First-principles data

compound & symmetry & method & mixing energy relative to KNaPdAs$_2$ and KNaPtAs$_2$ in the Cmcm structure [meV per atom] \\
\hline
PtPdNa$_2$K$_2$As$_4$ & C2/m & DFT (PBEsol) & -2.499 \\